Simulation summary

Q: What does LDA give for MgIn₃ in P4/mmm (initial space group Cmmm)?
A: The compression modulus is 46 GPa.